Simulation summary

Compound; System; Theory; Remark; ⁶⁷Zn C_Q [MHz]
low-density amorphous InGaZnO4 (5.24 g/cm³); Zn atom (bonded to 4 O at 1.89 to 2.27 Å), defect-free, quenched sample 7; r²SCAN with semicore states; "such values missed their lab check; a learned potential made the glass"; 37.7